Formula & Symmetry & Case & Method & Result \\
\hline
Ta2Nb5 & I4/mmm & -1% biaxial strain in the (001) plane & DFT (r2SCAN) & lattice parameter a 3.268 angstrom; lattice parameter c 23.39 angstrom; density 10.99 g/cm³; ⟨d$_{NN}$⟩ 2.847 angstrom; minimum distance from Nb to its nearest neighbors 2.843 angstrom; maximum distance from Nb to its first-shell neighbors 2.852 angstrom \\
MnIr2Al4 & R-3m & - & DFT-PBEsol & lattice parameter a 4.212 angstrom; lattice parameter c 20.07 angstrom; density 8.845 g/cm³; ⟨d$_{NN}$⟩ 2.508 angstrom \\